formula & space group & method & Hill shear modulus [GPa] & modulus of elasticity (Hill average) [GPa] & Poisson's ratio (Voigt–Reuss–Hill average) & longitudinal acoustic velocity (polycrystalline average) [km/s] & polycrystalline transverse sound velocity [km/s] & Debye temperature from elastic constants [K] \\
\hline
ordered Y$_2$S$_{0.5}$Se$_{2.5}$ & C2/m & PET-OMAD-S (machine-learned potential) & 23.17 & 58.42 & 0.261 & 3.853 & 2.192 & 242.0 \\